Calculated properties

Crystal	Space group	Functional	Calculated bandgap [eV]
Pd2Cd5Ga	I4/mcm	DFT (r2SCAN)	0.00
orthorhombic BeF7N	Cmc21, orthorhombic	optB86b-vdW	2.67
NaBeH3	R-3c	hybrid DFT (HSE06)	4.36
orthorhombic Ti2O3(OH)2·2H2O	Fmm2, orthorhombic	r²SCAN+rVV10	3.34
monoclinic Cl2SeZn2	C2, monoclinic	G0W0 with spin-orbit coupling	4.44
orthorhombic potassium mercury titanium oxide K2HgTiO4	Amm2, orthorhombic	hybrid DFT (HSE06)	2.48
cubic O6Ra2SbY	Fm-3m, cubic	hybrid DFT (HSE06)	5.33
rhombohedral I2KO6Rb	R3m, rhombohedral	hybrid DFT (HSE06)	3.82
rhombohedral silver bromide AgBr3	R-3m, rhombohedral	vdW-DF3-opt2	0.00
tetragonal CF2OTh2	P-4m2, tetragonal	hybrid DFT (HSE06)	2.43
hexagonal Yb-Hg compound YbHg2	P6/mmm, hexagonal	DFT (r2SCAN)	0.00
tetragonal CdCu4I4Se	I-4m2, tetragonal	HSE06+D3	1.74
monoclinic I2OTa	C2/m, monoclinic	hybrid DFT (HSE06)	1.70
alpha-HNaO	Cmcm, orthorhombic	HSE06+D3	5.07
rhombohedral strontium zirconium nitride SrZrN2	R-3m, rhombohedral	hybrid DFT (HSE06)	1.16
rhombohedral cesium fluoride CsF3	R-3m, rhombohedral	hybrid DFT (HSE06)	4.06